LAK on r2SCAN geometries predicts that a Ga atom (bonded to 4 O at 1.81 to 1.87 Å) in amorphous In-Ga-Zn oxide (In:Ga:Zn = 1:3:6) (defect-free, quenched sample 6) (remark: such values missed their lab check; a learned potential made the glass) has a quadrupole coupling C_Q of ⁷¹Ga of 24.2 MHz.